Calculated properties

According to r2SCAN, TbH3 in Pm-3n (element: H) (remark: 4f moments left out) has a ΔM_tot of the cell on removal of one H atom of 0.00 μ_B.
At the r2SCAN level, Bi4IrO9 in P1 shows a G of 35 GPa and a modulus of elasticity of 92 GPa.